DFT (r2SCAN) run on hexagonal LaNi4Cu (space group P-6m2, No. 187) finished: Cu 3d electron count per atom (filled states) = 9.7, band center ε_3d − EF of occupied Cu states = -3.33 eV
r2SCAN+U run on monoclinic MnSbO4 (space group Cm, No. 8) finished: O 2p electron count per atom (filled states) = 5.1, band center ε_2p − EF of occupied O states = -4.23 eV